Computed values

We ran r²SCAN+SOC on ZrTi3Nb2Sb2 (space group I4mm) and found that its enthalpy of formation is -0.4 eV atom⁻¹.